Simulation summary

[hybrid DFT (HSE06)] Lu2Sc2Hf3O12 (space group #2): calculated least direct gap = 6.22 eV
[hybrid DFT (HSE06)] Cd2SbAs (space group #29): calculated least direct gap = 0.70 eV
[hybrid DFT (HSE06)] Ta2VO6 (space group #136): calculated least direct gap = 1.49 eV
[hybrid DFT (HSE06)] CsSm5Te8 (space group #12) (remark: 4f levels left out): calculated least direct gap = 1.67 eV, calculated band gap with spin-orbit coupling = 1.26 eV